compound, symmetry, theory, result
MnCrVO4, "Imma, orthorhombic", r2SCAN+U, electron occupation of the 3d subshell per manganese atom 5.2; Mn 3d-band center vs. VBM (occupied states) -3.10 eV; electron occupation of the 3d subshell per chromium atom 4.1; Cr 3d-band center vs. VBM (occupied states) -3.05 eV; electron occupation of the 3d subshell per vanadium atom 3.1; V 3d-band center vs. VBM (occupied states) -2.43 eV
CsYP2S7, P21/c, r2SCAN+rVV10, electron occupation of the 5p subshell per cesium atom 6.0; Cs 5p-band center vs. VBM (occupied states) -7.28 eV; electron occupation of the 4d subshell per yttrium atom 1.7; electron occupation of the 3p subshell per phosphorus atom 2.8; electron occupation of the 3p subshell per sulfur atom 4.6; S 3p-band center vs. VBM (occupied states) -2.15 eV
La3GeS6, "Cmc21, orthorhombic", r2SCAN+rVV10, electron occupation of the 5d subshell per lanthanum atom 1.7; electron occupation of the 4f subshell per lanthanum atom 0.2; La 4f-band center vs. VBM (occupied states) -2.45 eV; electron occupation of the 4s subshell per germanium atom 1.5; Ge 4s-band center vs. VBM (occupied states) -8.52 eV; electron occupation of the 4p subshell per germanium atom 2.0
TaNbNiRh, "P4mm, tetragonal", DFT (r2SCAN), electron occupation of the 4d subshell per rhodium atom 8.3; normalized first moment of the occupied Rh 4d projected density of states about EF -3.10 eV
CoInGa2O6, "C2/c, monoclinic", r2SCAN+U, electron occupation of the 4s subshell per gallium atom 0.5; Ga 4s-band center vs. VBM (occupied states) -5.59 eV; electron occupation of the 4p subshell per gallium atom 0.7; Ga 4p-band center vs. VBM (occupied states) -3.41 eV; electron occupation of the 2p subshell per oxygen atom 5.0; O 2p-band center vs. VBM (occupied states) -2.41 eV
VF5, P212121, r2SCAN+rVV10, electron occupation of the 3d subshell per vanadium atom 2.6; V 3d-band center vs. VBM (occupied states) -3.33 eV; electron occupation of the 2p subshell per fluorine atom 5.4; F 2p-band center vs. VBM (occupied states) -1.75 eV
RbMgCd3Sb3, "Pmm2, orthorhombic", r2SCAN+rVV10, electron occupation of the 5p subshell per antimony atom 4.6; Sb 5p-band center vs. VBM (occupied states) -2.24 eV
MgIn5Sn4, "P4/mmm, tetragonal", DFT (r2SCAN), electron occupation of the 5s subshell per indium atom 1.4; normalized first moment of the occupied In 5s projected density of states about EF -4.65 eV; electron occupation of the 5p subshell per indium atom 1.9; normalized first moment of the occupied In 5p projected density of states about EF -3.73 eV; electron occupation of the 5s subshell per tin atom 1.6; normalized first moment of the occupied Sn 5s projected density of states about EF -6.55 eV